| Compound | Symmetry | System | Method | Result |
|---|---|---|---|---|
| YSc₂AlN₄ | Cm | +1.5% biaxial strain in the (100) plane, other dimensions held | r²SCAN | reciprocal of the direction-averaged inverse hole effective mass 0.474 m_e; strain energy 7.110 meV/atom; half-trace of the in-plane stress tensor (compression negative) 6.652 GPa |
| YScAl₂N₄ | Pmm2 | - | PBE | reciprocal of the direction-averaged inverse hole effective mass 0.420 m_e |